Simulation summary

Ta₃Au in Cmmm, #65 / DFT (r2SCAN) / bulk modulus B 204 GPa
HfAl₂Si in I4/mmm, #139 / SevenNet-l3i5 (machine-learned potential) / ΔH_f -0.4 eV atom⁻¹
Y2RuPdZn in Imm2, on the lattice of Y2RuNiZn / DFT (r2SCAN) (remark: without LO-TO splitting) / highest-frequency Γ mode without LO–TO splitting 253 cm-1
ordered Hf₀.₇₅Zr₀.₂₅O₂ in P2/m, #10 / vdW-DF3-opt1 / theoretical E_g^dir 3.752 eV
Ir₂Cu₂Ni in R3̄m, #166 / r2SCAN+rVV10 / net spin moment 0.1 μB per atom
TiNbAu in P4/nmm, #129 / DFT-PBEsol / elastic stiffness constant C33 249.4 GPa / elastic stiffness constant C44 55.33 GPa / Poisson's ratio (Voigt–Reuss–Hill average) 0.348 / v_L (polycrystal) 4.668 km s⁻¹ / v_t (polycrystal) 2.254 km s⁻¹ / elastic Debye temperature θ_D 294.7 K
ordered Rb₀.₅Na₀.₅ZnAs in P3̄m1, #164 / PBEsol+D3 / V/N 24 Å³/atom
Y₃Ru₂Ni in P4/mmm, #123, -1% biaxial strain in the (110) plane / DFT (r2SCAN) (remark: doubtful) / density of states N(E) averaged over approximately E_F ± 0.2 eV 0.406 states/eV per atom
NiCu in Pmmn / DFT (r2SCAN) / net spin moment 0.3 μB per atom
Mg₂BeHg₃Te₆ in P3m1, #156 / MN15 / theoretical E_g^dir 1.715 eV
SrCuH₃ in Cmc2₁, #36, at 2.5 GPa / DFT-PBEsol (remark: doubtful) / ε(0) 12
ordered AlP₀.₂As₀.₄Sb₀.₄ in Imm2, #44 / hybrid DFT (HSE06) / V/N 25 Å³/atom
TaW in P4/nmm, #129 / PET-OMAD-S (machine-learned potential) (remark: without LO-TO splitting) / highest-frequency Γ mode without LO–TO splitting 199 cm-1
InAl₃N₃Sb in Pm, #6 / SevenNet-0 (machine-learned potential) (remark: doubtful: it relaxed to a cell whose proportions differ from the given one's by over 8%) / polycrystalline shear modulus in the Voigt-Reuss-Hill approximation 16.29 GPa / E_Hill 44.09 GPa / Poisson's ratio (Voigt–Reuss–Hill average) 0.353 / v_L (polycrystal) 4.038 km s⁻¹ / v_t (polycrystal) 1.923 km s⁻¹ / elastic Debye temperature θ_D 250.7 K
HgSc₂SeTe₃ in P1, #1 / hybrid DFT (HSE06) / theoretical E_g^dir 2.065 eV
KNaBaSn in F4̄3m, #216 / hybrid DFT (HSE06) / theoretical E_g^dir 1.170 eV